DFT results

compound; method; area-specific resistance (ASR) [fΩ m²]
S-doped Cu Σ17(410) grain boundary (interstitial site 1); LDA (CP2K, unrelaxed, minimal basis); 0.6443
a (11-24) grain boundary in Ru with its tight atom taken out; LDA (SIESTA, unrelaxed, minimal basis); 0.5549
a (10-11) grain boundary in Ru with O for its tight atom; r2SCAN (CP2K, on a learned potential's structure, mesh ang: 40, transmission mesh ang: 200); 0.5344
second variant of the (11-23) grain boundary in ruthenium with sulfur occupying interstice 2; LDA (SIESTA, on a learned potential's structure, single-ζ); 0.8462
H-doped W Σ5(310) grain boundary (interstitial site 1, 2× cell); r2SCAN (our DFT code, on a learned potential's structure); 1.121
W Σ19(116) GB + B (interstitial, site 1); r2SCAN (our DFT code, on a learned potential's structure); 1.267
Cu Σ3(111) grain boundary with O substituted at the loose site (2× supercell); LDA (SIESTA, on a learned potential's structure, single-ζ); 1.153
a Σ3(112) grain boundary in Mo with its tight atom taken out, in a 2-fold cell; r2SCAN (CP2K, on a learned potential's structure); 0.848